{"formula": "hexagonal SiC (silicon carbide)", "sg": "P6_3mc", "case": "Ge substituting for Si at the 90° Si-core basal Shockley partial, 4H polytype, Burgers vector 1/3⟨1-100⟩, line along ⟨11-20⟩, glide plane (0001), core structure: glide set, with the single-period reconstruction, one defect per 12.3 Å of line", "xc": "HSE06 on r2SCAN geometries", "remark": "the same calculation in r2SCAN missed its lab check in Si", "binding energy to the dislocation (positive if they attract, Fermi level 0.76 eV above the valence band) [eV]": 0.30, "binding energy to the dislocation (positive if they attract, Fermi level 2.61 eV above the valence band) [eV]": 0.30}
{"formula": "cubic GaAs (gallium arsenide)", "sg": "F-43m", "case": "Ga-site Mn at a perfect (undissociated) screw dislocation, Burgers vector 1/2⟨110⟩, line along ⟨110⟩, core structure: glide set, reconstructed with a double period, one defect per 16.0 Å of line", "xc": "dielectric-dependent r2SCAN hybrid on r2SCAN geometries", "remark": "the same calculation in r2SCAN missed its lab check in Si", "binding energy to the dislocation (positive if they attract, charge -1) [eV]": 0.50}
{"formula": "Si", "sg": "Fd-3m", "case": "Ta on Si's site at the perfect screw dislocation, Burgers vector 1/2⟨110⟩, line along ⟨110⟩, core structure: glide set, reconstructed with a double period, one defect per 15.4 Å of line", "xc": "r²SCAN", "remark": "this method missed its lab check", "binding energy to the dislocation (positive if they attract, Fermi level 0.21 eV above the valence band) [eV]": 1.58, "binding energy to the dislocation (positive if they attract, Fermi level 0.57 eV above the valence band) [eV]": 1.57}
{"formula": "hexagonal GaN (gallium nitride)", "sg": "P6_3mc", "case": "Co_Ga at an a-type edge threading dislocation, Burgers vector 1/3⟨11-20⟩, line along [0001], glide plane (1-100), core structure: 8 ring, one defect per 10.4 Å of line", "xc": "HSE06 on r2SCAN geometries", "remark": "the same calculation in r2SCAN missed its lab check in Si; the clean core has a lower form, which was corrected for", "binding energy to the dislocation (positive if they attract, charge -1) [eV]": 0.89, "binding energy to the dislocation (positive if they attract, charge 0) [eV]": 0.92}
{"formula": "BAs", "sg": "F-43m", "case": "N on As's site at the As core of the 30° Shockley partial, Burgers vector 1/6⟨112⟩, line along ⟨110⟩, glide plane (111), core structure: glide set, with its core atoms paired along the line, one defect per 13.5 Å of line", "xc": "HSE06 on r2SCAN geometries", "remark": "the same calculation in r2SCAN missed its lab check in Si", "binding energy to the dislocation (positive if they attract, charge 0) [eV]": 0.86}
{"formula": "cubic InP (indium phosphide)", "sg": "F-43m", "case": "substitutional Ti on the In site at the In-core 30° Shockley partial, Burgers vector 1/6⟨112⟩, line along ⟨110⟩, glide plane (111), core structure: glide set, with its core atoms paired along the line, one defect per 16.7 Å of line", "xc": "HSE06 on r2SCAN geometries", "remark": "the same calculation in r2SCAN missed its lab check in Si", "binding energy to the dislocation (positive if they attract, Fermi level 0.83 eV above the valence band) [eV]": 0.26, "binding energy to the dislocation (positive if they attract, Fermi level 1.33 eV above the valence band) [eV]": 0.23}